First-principles data

ZnTe (F-43m) with In on 3.12% of the Zn sites (5.6×10²⁰ cm⁻³) (periodic array of neutral dopants, at the undoped r2SCAN+rVV10 lattice, no spin-orbit coupling) was studied in TASK on r2SCAN geometries (remark: not checked against measurements), where its conduction band velocity renormalization v/v_undoped at the nominal Fermi level for one electron per dopant (corrected for Brillouin-zone folding) equals 0.96, its retained spectral weight (unfolded conduction band, at the level for 1 electron/dopant) equals 84 %, its In character of the conduction band at the Fermi level corresponding to one electron per dopant equals 1.0 % and its host CB weight on the substitution site before doping (at E_F for one electron per dopant) equals 1.7 %.
Within HSE06 ΔSCF on r2SCAN+rVV10 geometries, a C atom (in C12H34N4Zr; bonded to 3 H and N; C-N 1.45 Å) of reacted Zr(NEtMe)4 (turned into C12H34N4Zr (with H2 from the slab, on O)) on α-cristobalite SiO2(101) with 4.9 single silanols per nm² (coverage 0.61 per nm²) (remark: not checked against measurements; other products may be lower) is found to have a core-electron binding-energy shift, C 1s, relative to C bonded to 3 H and N in Zr(NEtMe)4 gas, averaged over 4 such sites of 1.21 eV.
the hydrolysis of the Ge-Ge bond in Ge(OH)F2-GeH3 (a cluster model of germanium) in aqueous solution (model with 3 extra explicit waters, reacting associatively in pure water) was studied in PBE0-D3(BJ)/SMD//B3LYP-D4 (remark: this method missed its lab check; ωB97M-V's barriers for Ge and SiGe are far above those from measured etch rates), where its ΔG‡ at 25 °C (maximum rise in G from the reactants or any prior minimum) equals 170.0 kJ mol⁻¹ and its log10(k_Eyring/s⁻¹) per bond at 25 °C in pure water equals -17.0.
Within r2SCAN, an O atom (bonded to 3 Ga; 2.69 Å from the defect) at an O vacancy (charge +2; the missing O was bonded to 2 In and 1 Ga; nearest metals In at 2.1 Å, Ga at 2.2 Å, In at 2.5 Å, In at 2.9 Å and In at 3.1 Å) in amorphous InGaO_x (In/Ga = 1/2) (remark: not checked against measurements; a learned potential made the glass; includes a lasting rearrangement of the glass; without the cell's charged background, about 0.2 eV higher per unit of positive charge; with the core hole its sign may differ) is found to have an initial-state O 1s core-level binding energy shift relative to the O average in the defect-free film of 0.51 eV and an O 1s BE shift (initial state only, same atom, defective minus pristine) of 0.32 eV.
Within HSE06 at r2SCAN's lattice, a N–Sc defect pair (N_O–Sc_Hf) in ferroelectric orthorhombic HfO2 (charge +2, at a 3-fold site of O, C1 symmetry, local vibrational mode: the only one) (remark: its lab check passed, but had no case like this) is found to have a harmonic frequency of 992 cm^-1.
Within r2SCAN on PBEsol geometries, Si on Ta's site at the 1/2⟨111⟩ 71° mixed dislocation in Ta [Im-3m] (Burgers vector 1/2⟨111⟩, line along ⟨111⟩, glide plane (110), one defect per 8.5 Å of line) (remark: this method missed its lab check) is found to have a binding energy to the dislocation (positive = attractive) of 1.22 eV.
in-plane S diffusion at the Ir(111)/TiN(111) coincidence interface (N-terminated TiN) (surface cell ratio 16:13, misorientation 13.9°, ε1 = 0.8% and ε2 = 0.8% in TiN) was studied in PBEsol (remark: the same calculation in r2SCAN missed its lab check; an idealized interface), where its sum of migration energy along [-101] and any defect formation energy equals 1.50 eV, its sum of migration energy along [1-21] and any defect formation energy equals 1.50 eV, its change in diffusion activation energy from bulk to boundary (direction of lowest activation energy) equals -1.51 eV and its Q_gb,min − Q_bulk + E_seg equals -4.12 eV.
Within rev-vdW-DF2, SiH3 adsorbed on a (321) molybdenum surface already carrying 1.8 acetylacetonate groups per square nanometer (1.67 nm² cell, acac: acetylacetonate) (remark: this method missed its lab check on clean surfaces; the layer has a lower arrangement that the search missed) is found to have a formation energy relative to SiH4(g) and H2(g) of -2.59 eV.
An O atom (bonded to 2 In and 2 Zn; 3.72 Å from the defect) at interstitial H (charge -1; as H on metal; nearest metals In at 1.8 Å, Ga at 1.9 Å, Zn at 2.5 Å, Zn at 3.2 Å and In at 3.3 Å) in amorphous multicomponent oxide with In, Ga and Zn cations in a mole ratio of 2:1:3 was studied in r2SCAN (remark: not checked against measurements; a learned potential made the glass; usually not the lowest form at this charge; includes a lasting rearrangement of the glass; without the cell's charged background, about 0.2 eV higher per unit of positive charge; with the core hole its sign may differ), where its initial-state O 1s core-level binding energy shift relative to the O average in the defect-free film equals -0.20 eV and its O 1s BE shift (initial state only, same atom, defective minus pristine) equals -0.02 eV.
Within ωB97M-V/SMD//B3LYP-D4, the aqueous-phase reaction of OH⁻ and N(CH3)4⁺ with the silicon cluster model SiHF2-SiH3 that breaks the Si–Si bond (associative mechanism, 3 additional explicit waters, preformed etchant complex at 1 mol/L) (remark: this method missed its lab check) is found to have a gas-phase electronic term ΔE‡_gas of the Gibbs energy of activation at 25 °C of 39.8 kJ mol⁻¹, a continuum solvation term of the activation Gibbs energy ΔG‡ at 25 °C of 25.2 kJ mol⁻¹, a ΔZPE‡ at 25 °C of -9.1 kJ mol⁻¹, a thermal enthalpy correction to ΔG‡ (excluding ZPE) at 25 °C of 2.0 kJ mol⁻¹ and an entropic component of the activation free energy (−TΔS, 25 °C) of -6.5 kJ mol⁻¹.
Within r2SCAN, Cr solute at the (11-24)[1-100] symmetrical tilt grain boundary in hcp Ru (energetically preferred site, 0.65 nm² of boundary area per solute atom) is found to have a shortest Cr-Ru distance from the solute of 2.26 Å, a Bader charge of the Cr solute of 0.81 e, a Hirshfeld-projected local moment on the Cr impurity atom of 1.34 μB and a volume of the Voronoi polyhedron around the Cr solute of 13.5 Å³.
The reaction ZnEt2 → ZnEt* + Et* (dissociative adsorption) on bare rutile TiO2(110) (1.15 nm² supercell) was studied in r2SCAN+rVV10 (remark: sensitive to the slab's thickness), where its d_Zn-O (new bond, final state) equals 1.94 Å and its d_C-Ti (new bond, final state) equals 2.07 Å.
The band of the Si-N stretch of NH2 bonded to Si (mixed with the motion of the slab's own bonds; the higher in wavenumber of 2 such; one mode per cell) at the reacting site after the step N-H* + HfCl4 → N-HfCl3* + HCl on amorphous Si3N4 at surface coverages of 4.3 nm⁻² for NH2 and 4.3 nm⁻² for NH (1.2 nm² surface cell) was studied in PBEsol (remark: not checked against measurements; one small patch, and a learned potential made the glass; the product may have lower forms; rough, from few k-points), where its total in-plane IR intensity per cell (both components added) equals 350 km/mol.
Within HSE06 on r2SCAN geometries, Mo interstitial in a-Zn2SiO4 (charge state q = +3, arithmetic mean over cells) (remark: not checked against measurements; a learned potential made the glass) is found to have an activation barrier for moving 10 Å from the ground-state site of 3.34 eV.
substitutional S on the Ta site 0.6 Å below the N-terminated ε-TaN(10-11) surface (optimized geometry has S off its nominal site) was studied in rev-vdW-DF2 (remark: this method missed its lab check on pure metals; metastable, as the impurity lies over 1 eV lower away from the site), where its E_f(S_Ta) referenced to H2S(g) − H2(g) and solid Ta equals 0.93 eV.
Within r2SCAN+rVV10, a Cl atom (in Cl3Ge; bonded to Ge, and to Zr of the surface; one of 2 alike) of reacted GeCl4 (split into Cl3Ge (on O and Zr) and Cl (on Zr)) on pristine (-111) facet of m-ZrO2 (surface coverage 0.75 nm⁻²) (remark: other products may be lower) is found to have a bonded Cl–Ge distance of 2.18 Å, a distance from adsorbate Cl to the bonded surface Zr atom of 3.00 Å and a height z (z = 0 at the top heavy atom of the adsorbate-free surface) of 2.0 Å.